Formula & Space group & Functional & Remark & Formation energy from the elements [eV per atom] \\
\hline
rhombohedral Al3B2As5 & R3m & HSE06 & doubtful: it includes the strain energy of another functional's geometry & -0.19 \\